crystal  symmetry  case  functional  remark  result
4H-silicon carbide  -  N-C pair (N(i)–C(i)), 4H polytype, charge -1, C1 symmetry, local vibrational mode: the highest of 7, shared by the defect's N and C  r2SCAN  -  vibrational frequency in the harmonic approximation 1316 cm-1; harmonic wavenumber after ¹⁴N → ¹⁵N isotopic substitution at the defect N atom 1299 cm-1; harmonic LVM frequency (defect carbon as ¹³C instead of ¹²C) 1305 cm-1
low quartz (silica)  -  O-H pair (O(i)–H(i)), charge -1, C1 symmetry, local vibrational mode: the only one, mainly a stretch of O-H  HSE06 at r2SCAN's lattice  -  vibrational frequency in the harmonic approximation 3922 cm-1
OH/H-terminated Si(100)-(2×1) (one of each per dimer, all OH on the same side of the dimer row)  -  band of the Si-O stretch of OH bonded to Si (one mode per cell) at the reacting site before the step O-H* + MoO2Cl2 → O-MoO2Cl* + HCl, 1.2 nm² supercell  PBEsol  -  vibrational frequency in the harmonic approximation 789 cm-1
diamond (carbon)  -  H-Be pair (H(i)–Be(C)), charge -1, Cs symmetry, local vibrational mode: the 3rd highest of 3  r2SCAN  -  vibrational frequency in the harmonic approximation 1410 cm-1; harmonic vibrational frequency of the deuterated defect (H → D) 1398 cm-1
wurtzite gallium nitride  P63mc  H-Sc pair (H(i)–Sc(Ga)), charge -1, Cs symmetry, local vibrational mode: the 2nd highest of 4  PBEsol at r2SCAN's lattice  -  vibrational frequency in the harmonic approximation 1315 cm-1
zinc-blende gallium arsenide  -  N-on-As substitution (N(As)), charge 0, Td symmetry, local vibrational mode: the only one, 3-fold degenerate  PBEsol at r2SCAN's lattice  -  vibrational wavenumber in the harmonic approximation using a cell with 64 sites and a single k point 440 cm-1
hydroxyl-terminated hexagonal La2O3(0001) with a surface OH density of 10.0 nm⁻²  -  band of the O-H stretch of hydrogen-bonded OH bonded to two La (one mode per cell), 1.2 nm² supercell  PBEsol  such values missed their lab check in r2SCAN+rVV10; one of several forms of this termination  vibrational frequency in the harmonic approximation 3478 cm-1
(2×1)-reconstructed Ge(100) surface with each dimer atom capped by a single H  -  band of the Hf-N stretch of N bonded to two C and Hf (mixed with the rock of CH3 bonded to N; the lower in wavenumber of 2 such; one mode per cell) at the reacting site after the step Ge-H* + Hf(NEtMe)4 → Ge-Hf(NEtMe)3* + HNEtMe, 1.3 nm² supercell  rev-vdW-DF2  the product may have lower forms  vibrational frequency in the harmonic approximation 498 cm-1
AlN(10-10) fully covered with Al–NH2 and N–H groups (one adsorbate per top-layer Al or N)  -  band of the symmetric N-H stretch of weakly hydrogen-bonded NH2 bonded to Al (3 modes per cell) at the reacting site before the step N-H* + Hf(NEtMe)4 → N-Hf(NEtMe)3* + HNEtMe, 0.9 nm² supercell  PBEsol  -  harmonic band position averaged over modes with intensities as weights 3309 cm-1
sphalerite zinc selenide  -  H-N pair (H(i)–N(Se)), charge 0, C3v symmetry, local vibrational mode: the highest of 4, mainly a stretch of N-H  r2SCAN  -  vibrational frequency in the harmonic approximation 3352 cm-1; vibrational wavenumber in the harmonic approximation using a cell with 64 sites and a single k point 3364 cm-1; harmonic vibrational frequency of the deuterated defect (H → D) 2446 cm-1; harmonic wavenumber after ¹⁴N → ¹⁵N isotopic substitution at the defect N atom 3344 cm-1
B4 zinc oxide  -  H-Na pair (H(i)–Na(Zn)), charge 0, Cs symmetry, local vibrational mode: the highest of 4, mainly a stretch of O-H  HSE06 at r2SCAN's lattice  -  vibrational frequency in the harmonic approximation 3661 cm-1
h-boron nitride  P63/mmc  H-vacancy pair (H(i)–Vac(N)), at the measured lattice, charge 0, Cs symmetry, local vibrational mode: the only one, mainly a stretch of B-H  PBEsol  -  vibrational frequency in the harmonic approximation 2548 cm-1
β-Si3N4(0001) with 6.0 NH2 and 6.0 NH per nm²  -  band of the N-H stretch of hydrogen-bonded NH2 bonded to Mo and Si (one mode per cell) at the reacting site after the step Mo(CO)6 → Mo(CO)5* + CO, 1.5 nm² cell  rev-vdW-DF2  such values missed their lab check in r2SCAN+rVV10; the product may have lower forms  vibrational frequency in the harmonic approximation 3198 cm-1
clean Si0.5Ge0.5(001)-2×1  -  band of the wag of AsH2 bonded to Si (one mode per cell) at the reacting site after the step AsH3(g) → AsH2* + H* (at the two atoms of one dimer (bare Si and bare Si)), 2.5 nm² supercell  rev-vdW-DF2  the product may have lower forms  vibrational frequency in the harmonic approximation 571 cm-1
hafnium silicate (HfSiO4)  I41/amd  H-Al pair (H(i)–Al(Si)), charge 0, C1 symmetry, local vibrational mode: the 2nd highest of 4, a bend or wag of H across its bond to O  PBEsol at r2SCAN's lattice  may lie within the host's longitudinal optical band  vibrational frequency in the harmonic approximation 1135 cm-1
bare Mo(110)  -  band of the symmetric C-H stretch of CH2 bonded to C and S (one mode per cell) at the reacting site after the step EtSH → SEt* + H* (EtSH dissociates at a bond to H), 1.1 nm² cell  PBEsol  such values missed their lab check in r2SCAN+rVV10; the product may have lower forms  vibrational frequency in the harmonic approximation 2976 cm-1
hydroxylated α-Al2O3(0001), with 15.3 bridging OH per nm²  -  band of the O-H stretch of hydrogen-bonded OH bonded to two Al and Hf (2 modes per cell) at the reacting site after the step O-H* + HfI4 → O-HfI3* + HI, 1.4 nm² cell  rev-vdW-DF2  such values missed their lab check in r2SCAN+rVV10; the product may have lower forms  harmonic band position averaged over modes with intensities as weights 3197 cm-1
gaseous PH2I⁺  -  doublet, cation of: iodophosphine  ωB97X-D3(BJ)  -  harmonic wavenumber of normal mode 1 of 6 in order of increasing frequency 441 cm-1; harmonic wavenumber of normal mode 2 of 6 in order of increasing frequency 582 cm-1; harmonic wavenumber of normal mode 3 of 6 in order of increasing frequency 677 cm-1; harmonic wavenumber of normal mode 4 of 6 in order of increasing frequency 1059 cm-1; harmonic wavenumber of normal mode 5 of 6 in order of increasing frequency 2496 cm-1; harmonic wavenumber of normal mode 6 of 6 in order of increasing frequency 2538 cm-1
gaseous SnF3  -  name: tin trifluoride  ωB97X-D3(BJ)  -  harmonic wavenumber of normal mode 1 of 6 in order of increasing frequency 153 cm-1; harmonic wavenumber of normal mode 2 of 6 in order of increasing frequency 155 cm-1; harmonic wavenumber of normal mode 3 of 6 in order of increasing frequency 187 cm-1; harmonic wavenumber of normal mode 4 of 6 in order of increasing frequency 624 cm-1; harmonic wavenumber of normal mode 5 of 6 in order of increasing frequency 633 cm-1; harmonic wavenumber of normal mode 6 of 6 in order of increasing frequency 633 cm-1
gaseous PbF2  -  name: lead difluoride  ωB97X-D3(BJ)  -  harmonic wavenumber of normal mode 1 of 3 in order of increasing frequency 165 cm-1; harmonic wavenumber of normal mode 2 of 3 in order of increasing frequency 530 cm-1; harmonic wavenumber of normal mode 3 of 3 in order of increasing frequency 553 cm-1
monoclinic hafnium oxide  P21/c  N-In pair (N(O)–In(Hf)), charge +1, at a 3-fold site of O, C1 symmetry, local vibrational mode: the only one, mainly a stretch of O-N  RPBE at r2SCAN's lattice  its lab check passed, but had no case like this  vibrational frequency in the harmonic approximation 946 cm-1
gaseous CuCl(CO)⁻  -  doublet, anion of: carbonylchlorocopper  ωB97X-D3(BJ)  -  harmonic wavenumber of normal mode 1 of 6 in order of increasing frequency 84 cm-1; harmonic wavenumber of normal mode 2 of 6 in order of increasing frequency 89 cm-1; harmonic wavenumber of normal mode 3 of 6 in order of increasing frequency 178 cm-1; harmonic wavenumber of normal mode 4 of 6 in order of increasing frequency 305 cm-1; harmonic wavenumber of normal mode 5 of 6 in order of increasing frequency 433 cm-1; harmonic wavenumber of normal mode 6 of 6 in order of increasing frequency 1857 cm-1
clean Si0.75Ge0.25(001)-2×1  -  band of the antisymmetric Ge-H stretch of GeH3 bonded to Si (one mode per cell) at the reacting site after the step GeH4(g) → GeH3* + H* (at the two atoms of one dimer (bare Si and bare Si)), 2.4 nm² supercell  r2SCAN+rVV10  the product may have lower forms  vibrational frequency in the harmonic approximation 2145 cm-1; anharmonic wavenumber ν̃_anh (Morse approximation) 2068 cm-1; harmonic wavenumber with deuterium substituted for hydrogen 1530 cm-1
gaseous PtOCl⁺  -  triplet, cation of: chlorooxoplatinum  ωB97X-D3(BJ)  -  harmonic wavenumber of normal mode 1 of 3 in order of increasing frequency 120 cm-1; harmonic wavenumber of normal mode 2 of 3 in order of increasing frequency 452 cm-1; harmonic wavenumber of normal mode 3 of 3 in order of increasing frequency 923 cm-1
gaseous P(OH)⁺  -  doublet, cation of: hydroxophosphorus  ωB97X-D3(BJ)  -  harmonic wavenumber of normal mode 1 of 3 in order of increasing frequency 786 cm-1; harmonic wavenumber of normal mode 2 of 3 in order of increasing frequency 1127 cm-1; harmonic wavenumber of normal mode 3 of 3 in order of increasing frequency 3646 cm-1
InGaZnO4  P2/m  Si on Ga's site next to interstitial O, Ga and Zn ordered in rows, charge +1, C1 but nearly Cs symmetry, local vibrational mode: the highest of 4, mainly a stretch of O-O  HSE06 at r2SCAN's lattice  its lab check passed, but had no case like this  vibrational frequency in the harmonic approximation 1100 cm-1